Simulation summary

Q: What does PET-OMat-S (machine-learned potential) give for the point defect Al_i[0] in Zr3AlS (space group #63) (30-atom simulation cell, with respect to the elemental phases)?
A: The E_f is 2.66 eV.

Task: estimate the HSE result for CsCl-type VRu (110) (4.2 Å slab).
Answer: WF 4.81 eV

Q: What does r²SCAN give for L21 VNi2Ga?
A: The density of states N(E) averaged over approximately E_F ± 0.4 eV is 0.859 states/eV per atom.

Q: What does MACE-MPA-0 (machine-learned potential) give for ordered Sc2CS0.5Se0.5 (space group #187)?
A: The lowest q = 0 optical phonon frequency ν_opt (minus sign if imaginary) is 107.8 cm-1.